LaNiSi (110) (#109), 5.8 Å thin film | PBEsol | work function 3.31 eV